Computed values

When Sn on C's site next to a vacancy of C in C (space group Fd-3m) (charge +1, spin 1/2, about C2h symmetry, nucleus: C with 4 C at 1.51 to 1.56 Å, 1.51 Å from the atom with the most spin, mean of 4 alike) is calculated with r2SCAN on HSE06 geometries (remark: in a test radical the isotropic part was over 25% off the all-electron value), the isotropic ¹³C hyperfine coupling a is -8.34 MHz and the axial ¹³C hyperfine coupling b (A∥ = a + 2b) is 1.62 MHz.